1. Fe3Ta2Ti [No. 123]: OFR2 D(E) averaged from about 0.4 eV below to about 0.4 eV above E_F 0.701 states/eV per atom, near-E_F spin polarization 61.58 %, maximum atom-resolved spin moment 1.190 μ_B
2. Al5Ni2CoRu2 [No. 99], (110) surface plane, 6.2 Å slab: HSEsol D(E) averaged from about 0.2 eV below to about 0.2 eV above E_F 0.316 states/eV per atom
3. Ir2SrSi2 [No. 129], (100) surface plane, 4.1 Å slab: PBEsol (remark: doubtful) D(E) averaged from about 0.2 eV below to about 0.2 eV above E_F 0.371 states/eV per atom
4. HgPb2Br4 [C2/m], (110) surface, 12.7 Å film: HSE06 ionization energy 6.3 eV
5. Pt3W [No. 59], (001) surface plane, 9.7 Å slab: HSE06 computed bandgap energy 0.0 eV
6. GaCu6Au [No. 187], neutral Cu-site vacancy (V_Cu) (site 1 of 2), 24 atoms per supercell, pure elements as reference: r²SCAN-L (remark: doubtful: it includes the strain energy of another functional's geometry) defect formation energy 0.7 eV
7. MoHf4C3N2 [No. 166]: r2SCAN D(E) averaged from about 0.4 eV below to about 0.4 eV above E_F 0.237 states/eV per atom
8. Mo3WS6Te2 [No. 6], neutral S-site vacancy (V_S) (site 2 of 6), calculated in a cell of 24 atoms: HSE06 computed largest gap near E_F 0.544 eV, computed energy gap between occupied and unoccupied states 0.544 eV
9. Ge3Se2Te [No. 11], (010) surface plane, 6.1 Å slab: r2SCAN CBM depth below vacuum 4.4 eV
10. K2PbSeTe [P21/m], (010) surface, 11.3 Å film: HSEsol computed lowest direct bandgap 1.909 eV
11. Ti2ZrN4 [No. 63]: GFN1-xTB (tight binding) V/N 9 Å³ per atom
12. NaKPH [No. 156], (11-20) surface plane, 9.9 Å slab: TM (remark: doubtful: it includes the strain energy of another functional's geometry) surface energy σ 0.5 J/m^2